DFT results

ordered Cs₀.₅Rb₀.₅Br [P4/mmm] was studied in r²SCAN+rVV10, where its mean Bader basin volume V_Bader of Cs equals 39.5 Å3, its mean Bader basin volume V_Bader of Rb equals 31.5 Å3 and its mean Bader basin volume V_Bader of Br equals 49.2 Å3.